DFT results

Calculations on a single Ta adatom on the Cu(110) surface with DFT-PBEsol (remark: the same calculation in r2SCAN+rVV10 missed its lab check on metal adatoms; the adatom is metastable, as it's lower once it enters or rearranges the surface) yield an E_ads (vs. isolated atom, negative = bound) of -5.929 eV.